{"formula": "α-cristobalite SiO2(101) with 4.9 single silanols per nm²", "case": "band of the rock of CH3 bonded to N (the 2nd highest in wavenumber of 3 such; 3 modes per cell) at the reacting site after the step O-H* + HfCp(NMe2)3 → O-Hf(NMe2)3* + CpH, 1.6 nm² cell", "xc": "r2SCAN+rVV10", "remark": "such values missed their lab check in r2SCAN+rVV10; the product may have lower forms", "lower end of the band's harmonic frequency range [1/cm]": 1150, "highest harmonic frequency in the band [1/cm]": 1159}
{"formula": "bare Ir(111)", "case": "band of the antisymmetric deformation of CH3 bonded to N (mixed with the umbrella of CH3 bonded to N; the higher in wavenumber of 2 such; 16 modes per cell) at the reacting site after the step Hf(NMe2)4 → Hf(NMe2)3* + NMe2*, 1.0 nm² cell", "xc": "r2SCAN+rVV10", "remark": "such values missed their lab check in r2SCAN+rVV10; the product may have lower forms", "lower end of the band's harmonic frequency range [1/cm]": 1413, "highest harmonic frequency in the band [1/cm]": 1501}
{"formula": "bare Si(100), with buckled dimers (p(2×2))", "case": "band of the symmetric C-H stretch of CH3 bonded to N (5 modes per cell) at the reacting site after the step HfCp(NMe2)3 → Hf(C5H5)(NMe2)2* + NMe2*, 1.2 nm² cell", "xc": "r2SCAN+rVV10", "remark": "the product may have lower forms", "lower end of the band's harmonic frequency range [1/cm]": 2933, "highest harmonic frequency in the band [1/cm]": 2983, "harmonic wavenumber for polarization perpendicular to the surface [1/cm]": 2946, "ν̃_harm for in-plane polarised light [1/cm]": 2955}